DFT results

## ZnCrAlS4 (space group Imma, #74), Si(Al) center, 1 out of 4
r2SCAN+rVV10 results
remark: doubtful: the moment doesn't fit the electron count, so bands are partly filled on this k-mesh
net spin moment of the cell: 11.11 μB
largest spin moment on one atom: 2.760 μB

## OII-hafnium(IV) oxide, Ag(Hf) center, 1 out of 8
mBEEF results
net spin moment of the cell: 1 μB
largest spin moment on one atom: 0.256 μB

## CsNaPH (space group P3m1, #156), Ge(P) center, 11.1% Ge-doped
TM results
net spin moment of the cell: 1 μB
largest spin moment on one atom: 0.278 μB

## TiMn2S6, V(S)^{×} center (next to 3 Mn) in a sheet, calculated in a cell of 27 atoms
DFT-HSE06 results
remark: doubtful: the run may have ended in a false, metastable or unconverged electronic or spin state
net spin moment of the cell: 18 μB
largest spin moment on one atom: 3.581 μB

## CsCrTe2 (space group R3m), neutral Te-on-Cr antisite, 28-atom cell
MS-B86bl results
net spin moment of the cell: 19 μB
largest spin moment on one atom: 3.331 μB

## TlCoB2O6 (space group R-3, #148), Mn(Co) center, 1 out of 4
DFT-r2SCAN results
remark: doubtful: the cells may be in different spin or electronic states, so their differences needn't come from the stated change
net spin moment of the cell: 14 μB
largest spin moment on one atom: 2.975 μB

## CaNiF6 (space group R-3, #148), O(F) center, 1 out of 24
DFT-r2SCAN results
net spin moment of the cell: 1 μB
largest spin moment on one atom: 0.847 μB

## Ca2Ta2O7 (space group Fd-3m), Bi substituting for Ca, 1 in 8
r2SCAN+D3(BJ)-ATM results
remark: doubtful: the moment doesn't fit the electron count, so bands are partly filled on this k-mesh
net spin moment of the cell: 0.549 μB
largest spin moment on one atom: 0.090 μB

## Cd3Hg3S4Se2 (space group P3m1, #156), P(Se) center (next to 4 Cd), 1 out of 6
SCAN+rVV10 results
remark: doubtful
net spin moment of the cell: 0.458 μB
largest spin moment on one atom: 0.062 μB

## Li2ZnGeSe4 (space group Pc), Ni substituting for Li (site 1 of 2), 1 in 8
DFT-r2SCAN results
net spin moment of the cell: 1 μB
largest spin moment on one atom: 0.950 μB

## Mg2TiSiN4 (space group Pmn2_1, #31), V(Si)^{×} center, calculated in a cell of 32 atoms
r2SCAN+rVV10 results
net spin moment of the cell: 4 μB
largest spin moment on one atom: 0.642 μB

## zinc telluride, Ga(Zn) center, 3.7% Ga-doped
DFT-PBEsol results
remark: doubtful
net spin moment of the cell: 0.494 μB
largest spin moment on one atom: 0.088 μB

## CdNiC2O6 (space group R-3), Li substituting for Ni, 1 in 7
DFT-HSE06 results
net spin moment of the cell: 11 μB
largest spin moment on one atom: 1.727 μB

## SiN2 (space group Pa-3, #205), Ga(N) center, 1 out of 32
DFT-r2SCAN results
net spin moment of the cell: 2 μB

## CuCNS (space group P6_3mc, #186), Ta(Cu) center, 1 out of 8
DFT-HSE06 results
net spin moment of the cell: 2 μB

## aluminum(III) oxide (space group P6_3/mmc, #194), V(Al)^{×} center (6-fold site), calculated in a cell of 40 atoms
r2SCAN+D3(BJ) results
net spin moment of the cell: 3 μB
largest spin moment on one atom: 0.455 μB

## potassium tetrafluoridobromate(III) (space group I4/mcm, #140), V(F)^{×} center, calculated in a cell of 24 atoms
PBEsol+SOC results
net spin moment of the cell: 0.992 μB
largest spin moment on one atom: 0.409 μB
largest orbital moment on one atom, in size: 0.017 μB

## LiC2O2 (space group C2/m, #12), P(C) center (site 2 of 2), 1 out of 20
DFT (LDA) results
net spin moment of the cell: 1 μB
largest spin moment on one atom: 0.182 μB

## Zr2CoNi9 (space group P4/mmm, #123), V(Zr)^{×} center, calculated in a cell of 48 atoms
BEEF-vdW results
remark: doubtful
net spin moment of the cell: 17.06 μB

## Ba2WO3F4 (space group Cc, #9), P(O) center (site 2 of 3), 1 out of 12
DFT-r2SCAN results
net spin moment of the cell: 1 μB
largest spin moment on one atom: 0.444 μB

## 2H-WS2 (space group P63/mmc), Zn substituting for W, 1 in 8
vdW-DF-cx results
remark: doubtful
net spin moment of the cell: 0.233 μB
largest spin moment on one atom: 0.035 μB

## alpha-gallium sesquioxide, Au(Ga) center, 1 out of 16
r2SCAN+D3(BJ)-ATM results
net spin moment of the cell: 2 μB
largest spin moment on one atom: 0.906 μB

## Ga6NP5 (space group P3m1, #156), V(P)^{×} center (site 5 of 5), calculated in a cell of 48 atoms
HISS results
remark: doubtful
net spin moment of the cell: 1 μB

## ZrGeO4 (space group I41/a), Bi substituting for Zr, 25% Bi
DFT-r2SCAN results
remark: doubtful: the cells may be in different spin or electronic states, so their differences needn't come from the stated change
net spin moment of the cell: 0.954 μB

## eta-Fe5Si3, Al(Fe) center (15-fold site), 1 out of 20
r2SCAN+rVV10 results
remark: doubtful
net spin moment of the cell: 33.09 μB

## VPt3Se5Te3 (space group P3m1), Bi substituting for Pt (site 3 of 3), 1 in 9
HSE06+D3(BJ) results
net spin moment of the cell: 6.023 μB
largest spin moment on one atom: 1.950 μB

## ordered MgS0.2Se0.8 (space group Immm, #71), As(S) center, 1 out of 7
HLE16 results
net spin moment of the cell: 0.994 μB
largest spin moment on one atom: 0.374 μB

## ReOF2, Mn(Re) center in a sheet, 1 out of 8
DFT-PBEsol results
remark: doubtful: the moment doesn't fit the electron count, so bands are partly filled on this k-mesh
net spin moment of the cell: 1.333 μB
largest spin moment on one atom: 1.857 μB

## Sr2CuInO3S (space group P4/nmm, #129), K(Sr) center (4-fold site), 1 out of 8
vdW-DF2 results
remark: doubtful
net spin moment of the cell: 0.224 μB
largest spin moment on one atom: 0.029 μB

## SrZrO3 (space group Pnma), P substituting for O (site 2 of 2), 4.17% P
r2SCAN+D3(BJ)-ATM results
net spin moment of the cell: 1 μB
largest spin moment on one atom: 0.486 μB

## V5S8 (space group C2/m), Mo substituting for V (site 2 of 3), 1 in 10
DFT-HSE06 results
remark: doubtful
net spin moment of the cell: 13 μB
largest spin moment on one atom: 1.955 μB

## GaAl5P6 (space group P-4m2, #115), V(P)^{×} center (site 2 of 3), calculated in a cell of 48 atoms
DFT-r2SCAN results
remark: doubtful
net spin moment of the cell: 1 μB